DFT results

Compound; Space group; Case; Method; Remark; Result
diamond cubic Si; -; Ga–S complex (Ga(Si)–S(Si)), charge 0, spin 1/2, about C3v symmetry, nucleus: Si with 4 Si at 2.36 Å, 4.5 Å from the atom with the most spin, mean of 3 alike; hybrid DFT (HSE06); probably depends on the cell's size; "integrated spin magnetization in the atom's Voronoi volume 0.001 electrons; atomic s spin population ρs (PAW sphere) 0.001 electrons"
reaction Ir(EtCp)(cod)* + O* → Ir(cyclo[CH2CH2CHCHCH2CHCHCH])(EtCp)* + OH* on Ir(100); -; cod: 1,5-cyclooctadiene; r²SCAN+rVV10//rev-vdW-DF2; "this method puts whole depositions too far uphill; an adsorbate's ring lies on the surface, and has nearly left its metal"; surface reaction energy ΔE, each adsorbate in its own cell -3.54 eV
Al(acac) adsorbed on Al-terminated Ni2Al3(10-11); -; acac: acetylacetonate; rev-vdW-DF2; this method missed its lab check; formation energy taking Al(s), CH4(g), H2O(g) and H2(g) as the reference states 2.35 eV
HfAl3; I4/mmm; unsupported 1.88-nm-thick nanosheet with (112) faces, made, D0_22, 8 atomic layers thick, T = 300 K, transport along [1-10]; PBEsol on rescaled r²SCAN geometries; not checked against measurements; "ballistic conductance per unit width at E − EF = -0.2 eV 7.86 G₀/nm; ballistic conductance per unit width at E − EF = -0.1 eV 7.26 G₀/nm; ballistic conductance per unit width at E − EF = +0.1 eV 7.41 G₀/nm; ballistic conductance per unit width at E − EF = +0.2 eV 6.76 G₀/nm"